Simulation summary

ZnCdMg2O4 (space group P3m1, No. 156), +1.2% equibiaxial strain in (0001) by vdW-DF-cx -> volume 13.4 A^3/atom